formula; symmetry; system; functional; remark; conduction-band effective mass [m₀]
C2H8N6NiS2; P21/c; at 1 GPa; optB88-vdW; -; 2.58
Pb2ScBiO6; Fm-3m; -; vdW-DF-cx; -; 0.42
CsPbCO3H; P-6m2; at p = 4.5 GPa; GLLB-SC; doubtful; 0.22
BaCuSeF; P4/nmm; lattice fixed to that of SrCuSeF; r²SCAN+D3(BJ); -; 0.43
ordered In0.2Sc0.8N; I4/m; (001)-plane biaxial strain: -1.5%; DFT-PBEsol; -; 0.52
YTiNO2; I2_12_12_1; -; DFT-HSE06; -; 0.74
C6H6AlIO2; P-1; at 0.5 GPa; rVV10; -; 2.90
GaAl5P5As; P3m1; -3.6% biaxial strain in the (0001) plane; MS2; -; 0.32
AgAlS2; R-3m; -; PBEsol+U; -; 0.39
PbAu2SiSe4; I222; -; optB88-vdW; doubtful: it relaxed to a cell whose proportions differ from the given one's by over 8%; 0.41
CsRbNaAs; P6_3mc; at p = 2 GPa; DFT-PBEsol; -; 0.15
Ca2InSbO6; R3; -; DFT-r2SCAN; -; 0.40
SnGe4S3Te2; R3m; +0.8% biaxial strain in the (0001) plane; DFT (LDA); doubtful: it relaxed to a cell whose proportions differ from the given one's by over 8%; 0.11
C10H6Tl2F4N4; C2/m; -; N12; -; 2.55
LiFeF6; R-3; -; DFT-HSE06; -; 3.50
ZrPt2S6; C2/m; -; DFT (LDA); -; 0.86
C6N6O3; P2_1; at p = 2 GPa; GLLB-SC; doubtful; 2.51
Pb7SSe4Te2; R-3m; ε = +1.6% along [11-20], all other strain components zero; DFT-PBEsol; doubtful; 0.12
Mg2Zn3S5; Imm2; +1% uniaxial strain along [010]; DFT-PBEsol; -; 0.20
InAl2P3; C2/m; at p = 1 GPa; DFT-r2SCAN; doubtful; 0.24
ordered Zr0.75Hf0.25O2; Pmm2; -; DFT-r2SCAN; -; 0.87
LaLiF4; P4/mmm; -; DFT-HSE06; -; 0.78
post-aragonite CaCO3; Pmmn; at 2 GPa; DFT-PBEsol; doubtful; 1.83
monoclinic Ba2BiTaO6; -; [010] axis strained uniaxially by -1.5%; DFT-r2SCAN; -; 0.50